Computed values

We ran r2SCAN+rVV10 on the band of the torsion of OH bonded to Si (the lower in wavenumber of 2 such; one mode per cell) at the reacting site after the step O-SiMe3* + SiH2(NEt2)2 → O-SiH2(NEt2)* + SiMe3(NEt2) (earlier: SiMe3(NMe2) binds at O-H and loses NMe2 as HNMe2) on Q³ α-cristobalite SiO₂(101) surface (4.9 SiOH nm⁻²) (1.6 nm² per periodic cell) (remark: such values missed their lab check in r2SCAN+rVV10; the product may have lower forms) and found that its harmonic vibrational frequency is 886 cm⁻¹ and its harmonic band position after H → D exchange is 648 cm⁻¹.